DFT results

1. Si(111), with one H on each top Si atom, reaction Si-H* + SiMe3(NMe2) → Si-SiMe3* + HNMe2 (ligand exchange on a hydrogen-ended surface), 1.15 nm² cell: RPBE//r²SCAN+rVV10 (remark: not checked against measurements) pre-reaction adsorption energy, negative when bound 0.24 eV, overall reaction energy, from separated reactants to separated products 0.46 eV, energy of the adsorbed products relative to the separated reactants, before desorption 0.65 eV, desorption energy of the gas-phase product -0.19 eV
2. OH-terminated α-cristobalite SiO₂(101), 4.9 single SiOH/nm², reaction O-H* + HfCl4 → O-HfCl3* + HCl (first ligand exchange), 1.63 nm² slab cell: HSE06-D3(BJ)//r²SCAN+rVV10 (remark: not checked against measurements) pre-reaction adsorption energy, negative when bound -1.22 eV, overall reaction energy, from separated reactants to separated products -0.73 eV